| compound | space group | functional | bulk modulus B [GPa] |
|---|---|---|---|
| BaGa5 | P6/mmm | MACE-MPA-0 (machine-learned potential) | 40 |
| Sr2Pt4NiGe3 | P-4m2 | MACE-MPA-0 (machine-learned potential) | 97 |
| Au6Ag5Cu | Immm | EAM (force field) | 142 |
| Ga2Te4S | C2/m | rev-vdW-DF2 | 22 |
| Mo5S7SeTe2 | Cm | rVV10 | 51 |
| Pt4NiPd5Cu2 | I4/mmm | MACE-MPA-0 (machine-learned potential) | 188 |
| La6Ni4N6SbP3 | Amm2 | PET-OMat-S (machine-learned potential) | 130 |
| GaAlSb2 | I-42d | PET-OMAD-S+D3(BJ) (machine-learned potential) | 55 |
| Cu2Co2Cl6IBr | P1 | MACE-MPA-0 (machine-learned potential) | 6 |
| Pb2Sn4CdHgTe8 | Fmmm | SevenNet-0 (machine-learned potential) | 37 |
| TaNb3Ru12 | Im-3m | PBEsol | 298 |
| NaCl-type AmAs | - | PBEsol | 74 |
| Ba2TmCu3O6 | P4/mmm | SevenNet-l3i5 (machine-learned potential) | 90 |
| Ti2Rh5Si | Pbam | SevenNet-l3i5 (machine-learned potential) | 203 |
| CaYZn4 | Immm | PET-OMat-S (machine-learned potential) | 51 |
| ScTiSnN | P63mc | MACE-MPA-0 (machine-learned potential) | 108 |